Q: What does r2SCAN give for neutral Ta on the Te site (site 3 of 4) in Ta2WSe2Te4 (P3m1, trigonal) (36-atom host supercell, chemical potentials taken from the elemental phases) (remark: doubtful: it includes the strain energy of another functional's geometry)?
A: The formation energy is 2.52 eV.

Task: estimate the PET-OMat-S (machine-learned potential) result for a neutral Mg vacancy defect (site 1 of 2) in Mg2IrCuO6 (R3, rhombohedral) (40-atom host supercell, chemical potentials taken from the elemental phases).
Answer: formation energy 6.42 eV

Q: What does HSE06 give for a neutral In vacancy defect in Ti4ZnInN2 (P-6m2, hexagonal) (32-atom host supercell, chemical potentials taken from the elemental phases) (remark: doubtful: it includes the strain energy of another functional's geometry)?
A: The formation energy is 2.14 eV.

Q: What does TM give for a neutral O vacancy defect (site 2 of 2) in Zr4O (R-3, rhombohedral) (supercell of 30 atoms, under zirconium-rich conditions) (remark: doubtful: it includes the strain energy of another functional's geometry)?
A: The formation energy is 0.05 eV.

Task: estimate the r2SCAN+SOC result for a neutral Ar interstitial in RhP3 (Im-3, cubic) (supercell of 32 atoms, under rhodium-rich conditions) (remark: doubtful: it includes the strain energy of another functional's geometry).
Answer: formation energy 1.24 eV

Q: What does HSE06 give for a neutral V-on-Mo antisite in V3Mo2 (R-3m) (35-atom cell, Mo-rich) (remark: doubtful: it includes the strain energy of another functional's geometry)?
A: The formation energy is 0.63 eV.

Q: What does BEEF-vdW give for a neutral F interstitial in ScSi2NbO8 (I-4, tetragonal) (48-atom host supercell, chemical potentials taken from the elemental phases) (remark: doubtful: it includes the strain energy of another functional's geometry)?
A: The formation energy is 2.26 eV.

Task: estimate the LDA result for a neutral As vacancy defect (site 1 of 5) in As10Te3 (R-3m, rhombohedral) (supercell of 52 atoms, under arsenic-rich conditions) (remark: doubtful: it includes the strain energy of another functional's geometry).
Answer: formation energy 1.44 eV

Q: What does PBEsol give for a neutral Ac vacancy defect in Ac2PH2Br (P-3m1, trigonal) (24-atom host supercell, chemical potentials taken from the elemental phases)?
A: The formation energy is 6.60 eV.

Q: What does PET-OMat-S (machine-learned potential) give for neutral Mg on the Zn site (site 2 of 4) in Mg3Zn8Sn (P3m1, trigonal) (36-atom host supercell, chemical potentials taken from the elemental phases)?
A: The formation energy is 0.07 eV.

Q: What does LDA give for a neutral Ga vacancy defect (next to 2 P and 2 Sb) in Ga3Al4P3Sb4 (Cm, monoclinic) (42-atom host supercell, chemical potentials taken from the elemental phases) (remark: doubtful: it includes the strain energy of another functional's geometry)?
A: The formation energy is 2.71 eV.

Task: estimate the LDA result for a neutral Si vacancy defect (site 11 of 12) in GeSi3 (Pm, monoclinic) (supercell of 32 atoms, under germanium-rich conditions) (remark: doubtful: it includes the strain energy of another functional's geometry).
Answer: formation energy 3.34 eV